{"formula": "silicon monovacancy near the interface of HfO2 with the (001) face of silicon", "case": "0.3 Å into the Si from interface 2, the lower (001) face of Si against HfO2, at a site bonded to 2 O + 2 Si, Fermi level at the VBM of Si, against Si", "xc": "r²SCAN", "remark": "one site in one model; includes a wider rearrangement of the stack; not converged with the cell's size; not checked against measurements", "formation energy (q = -2) [eV]": 4.21}
{"formula": "the reaction Ru(EtCp)2(g) + Al(CH3)3(g) → RuAl(s) + 14/3 CH3CCH(g) + 11/12 C2H4(g) + 7/6 CH4(g)", "xc": "rev-vdW-DF2", "remark": "this method missed its lab check, putting depositions too far uphill", "reaction energy without zero-point or thermal corrections [eV]": 7.33, "reaction free energy at 200 °C with each gas at 1 bar [eV]": 3.16, "reaction free energy at 300 °C with each gas at 1 bar [eV]": 2.38, "reaction free energy at 400 °C with each gas at 1 bar [eV]": 1.60}
{"formula": "Ga-Zn-O in the amorphous phase (Ga:Zn at. ratio 5:1)", "case": "O atom (bonded to 3 Ga at 1.85 to 2.02 Å), pristine structure from quench run 7", "xc": "LAK on r2SCAN geometries", "remark": "such values missed their lab check; a learned potential made the glass", "¹⁷O quadrupolar coupling constant C_Q [MHz]": 6.25}
{"formula": "clean (10-10) surface of AlN", "case": "Xe atom (bonded to Al of the surface) of reacted XeF2 (split into Xe (on Al) and 2 × F (on Al)), surface concentration Γ = 1.08 nm⁻²", "xc": "HSE06 ΔSCF on r2SCAN+rVV10 geometries", "remark": "not checked against measurements; other products may be lower", "Xe 3d5/2 core-level shift with respect to Xe bound to 2 F atoms in gaseous XeF2 [eV]": -4.24}